Computed values

- RuIrTe4 (P2/m, #10): r²SCAN ⟨V_Bader⟩(Ru) 17.9 Å3, ⟨V_Bader⟩(Ir) 20.7 Å3, ⟨V_Bader⟩(Te) 26.0 Å3
- CaMgGeO4 (Pnma, #62): r²SCAN ⟨V_Bader⟩(Ca) 12.0 Å3, ⟨V_Bader⟩(Mg) 4.8 Å3, ⟨V_Bader⟩(Ge) 8.2 Å3, ⟨V_Bader⟩(O) 16.1 Å3
- Ba2Rh3 (Fdd2): r²SCAN ⟨V_Bader⟩(Ba) 25.7 Å3, ⟨V_Bader⟩(Rh) 23.6 Å3
- CsLiSi2O5 (P21, #4): r²SCAN ⟨V_Bader⟩(Cs) 32.6 Å3, ⟨V_Bader⟩(Li) 3.2 Å3, ⟨V_Bader⟩(Si) 2.8 Å3, ⟨V_Bader⟩(O) 17.4 Å3
- Y2ZrAu6 (C2/m, #12): r²SCAN ⟨V_Bader⟩(Y) 14.2 Å3, ⟨V_Bader⟩(Zr) 13.9 Å3, ⟨V_Bader⟩(Au) 23.6 Å3
- In(IO3)3 (P63): r²SCAN ⟨V_Bader⟩(In) 11.5 Å3, ⟨V_Bader⟩(I) 17.4 Å3, ⟨V_Bader⟩(O) 16.4 Å3
- Ta4GaSiC2 (P-6m2, #187): r²SCAN ⟨V_Bader⟩(Ta) 13.2 Å3, ⟨V_Bader⟩(Ga) 18.7 Å3, ⟨V_Bader⟩(Si) 17.6 Å3, ⟨V_Bader⟩(C) 11.2 Å3
- Y3AlN (Cmcm, #63): r²SCAN ⟨V_Bader⟩(Y) 18.5 Å3, ⟨V_Bader⟩(Al) 38.4 Å3, ⟨V_Bader⟩(N) 16.7 Å3
- RbNaSeO3 (P-3m1, #164): r²SCAN ⟨V_Bader⟩(Rb) 23.4 Å3, ⟨V_Bader⟩(Na) 8.9 Å3, ⟨V_Bader⟩(Se) 16.7 Å3, ⟨V_Bader⟩(O) 17.1 Å3
- Ba2CeSnO6 (Fm-3m): r²SCAN ⟨V_Bader⟩(Ba) 23.6 Å3, ⟨V_Bader⟩(Ce) 14.8 Å3, ⟨V_Bader⟩(Sn) 9.7 Å3, ⟨V_Bader⟩(O) 14.3 Å3
- HfCu2Zn3 (P63/mmc, #194): r²SCAN ⟨V_Bader⟩(Hf) 14.3 Å3, ⟨V_Bader⟩(Cu) 14.9 Å3, ⟨V_Bader⟩(Zn) 14.1 Å3
- MgZr5Ni6 (Immm, #71): r²SCAN ⟨V_Bader⟩(Mg) 6.4 Å3, ⟨V_Bader⟩(Zr) 14.4 Å3, ⟨V_Bader⟩(Ni) 19.3 Å3
- C16H14N4O2S (P-1, #2): r2SCAN+rVV10 ⟨V_Bader⟩(C) 10.0 Å3, ⟨V_Bader⟩(H) 6.4 Å3, ⟨V_Bader⟩(O) 18.2 Å3, ⟨V_Bader⟩(N) 12.1 Å3, ⟨V_Bader⟩(S) 5.6 Å3
- CuIrS4 (P21/c, #14): r²SCAN ⟨V_Bader⟩(Cu) 11.0 Å3, ⟨V_Bader⟩(Ir) 15.6 Å3, ⟨V_Bader⟩(S) 17.0 Å3
- RbNaCeBr6 (P-31c, #163): r2SCAN+rVV10 ⟨V_Bader⟩(Rb) 29.5 Å3, ⟨V_Bader⟩(Na) 9.5 Å3, ⟨V_Bader⟩(Ce) 18.8 Å3, ⟨V_Bader⟩(Br) 44.5 Å3
- Zr2TiSnO8 (P2, #3): r²SCAN ⟨V_Bader⟩(Zr) 10.1 Å3, ⟨V_Bader⟩(Ti) 7.1 Å3, ⟨V_Bader⟩(Sn) 10.0 Å3, ⟨V_Bader⟩(O) 13.0 Å3